Calculated properties

The band of the rock of CH3 bonded to N (mixed with the antisymmetric deformation of CH3 bonded to N; the highest in wavenumber of 3 such; one mode per cell) at the reacting site after the step SiMe3(NMe2) → SiMe3* + NMe2* on Si(100)-p(2×2) (clean, buckled dimers) (1.2 nm² cell) was studied in r2SCAN+rVV10 (remark: the product may have lower forms), where its share of the named motion in the band equals 57 %.
The band of the twist of CH2 bonded to C and N (2 modes per cell) at the reacting site after the step O-H* + O-Hf(NEtMe)3* → (O)2Hf(NEtMe)2* + HNEtMe (earlier: Hf(NEtMe)4 binds at O-H and loses NEtMe as HNEtMe) on amorphous SiO2 surface carrying 4.1 × 10¹⁴ OH/cm² (1.5 nm² cell) was studied in r2SCAN+rVV10 (remark: one small patch, and a learned potential made the glass; the product may have lower forms), where its share of the named motion in the band equals 54 %.